Calculations on Al3Ta (I4/mmm, tetragonal) (D022 structure, in shear on (110) along [1-10], other stresses relaxed) with r2SCAN meta-GGA (remark: past the first instability in r2SCAN) yield an elastic strain energy per atom at a shear strain of 17.5% of 114.5 meV/atom, an elastic strain energy per atom at a shear strain of 18.8% of 129.6 meV/atom, an elastic strain energy per atom at a shear strain of 21% of 154.3 meV/atom and an elastic strain energy per atom at a shear strain of 24.5% of 190.3 meV/atom.

With r2SCAN meta-GGA, we obtain for ScAl3 (Pm-3m, cubic) (L12 structure, in shear on (111) along [-1-12], other stresses relaxed) an elastic strain energy per atom at a shear strain of 1.4% of 0.9 meV/atom, an elastic strain energy per atom at a shear strain of 3.5% of 5.6 meV/atom, an elastic strain energy per atom at a shear strain of 7% of 21.8 meV/atom, an elastic strain energy per atom at a shear strain of 10.5% of 47.5 meV/atom, an elastic strain energy per atom at a shear strain of 14% of 79.5 meV/atom and an elastic strain energy per atom at a shear strain of 17.5% of 115.1 meV/atom.